| Compound | Space group | Method | Result |
|---|---|---|---|
| MnH10C8O12 | P-1 | r²SCAN+U+rVV10 | electron effective mass m* (in-plane) 3.3 m0; density of states effective mass for electrons 6.2 m0; 300 K effective density of conduction-band states N_C 3.9e+20 per cm³; gap to the next-higher conduction band in the same spin channel 0.27 eV; separation between the spin-up and spin-down conduction band minima 0.00 eV; effective mass of holes 8.7 m0 |
| LaGaAl | P-6m2 | DFT (r2SCAN) | 5d-projected local density of states at the Fermi level per eV per lanthanum atom 0.94; 4f-projected local density of states at the Fermi level per eV per lanthanum atom 0.058; 4s-projected local density of states at the Fermi level per eV per gallium atom 0.008; 4p-projected local density of states at the Fermi level per eV per gallium atom 0.22; 3p-projected local density of states at the Fermi level per eV per aluminum atom 0.23 |
| C13H17BO3 | P-1 | hybrid DFT (HSE06) | calculated smallest valence-to-conduction band separation at the same k-point 4.22 eV; calculated E_gap with SO coupling 4.21 eV |
| Ta6RhPd | Pm-3 | DFT (r2SCAN) | reflectance at a wavelength of 450 nm 68 %; reflectance at a wavelength of 550 nm 64 %; reflectance at a wavelength of 633 nm 64 %; reflectance at a wavelength of 650 nm 64 % |
| Rb2ScSi4O10F | P21/m | r²SCAN shifted to the HSE06 gap | energy at which direct absorption first reaches 1 per micrometre 7.28 eV; calculated blueshift of the absorption onset from the bandgap 0.41 eV; energy at which direct absorption first reaches 10 per micrometre 7.55 eV; direct absorption coefficient at 589 nm 0.00 per μm; ideal solar cell efficiency η (thickness L = 0.5 μm, direct absorption) 0.0 % |
| TaFeRu2 | P4/mmm | DFT (r2SCAN) | total magnetic moment per atom 0.00 μB per atom |
| C20H26MnN4O12S2 | P-1 | r²SCAN+rVV10 shifted to the HSE06 gap | refractive index at 589 nm in a direction 14° from the a axis 1.55; n (λ = 589 nm, E at 24° to b) 1.81; refractive index n for 589 nm light polarised at 38° to the c axis 1.91 |
| Ca3Co4P4 | I-43m | DFT (r2SCAN) | G 74.9 GPa; tensile modulus 187 GPa; transverse contraction ratio 0.25; crystal density 4.71 g/cm³; modulus of hydrostatic compression 124 GPa; universal elastic anisotropy (A_U) 0.06 |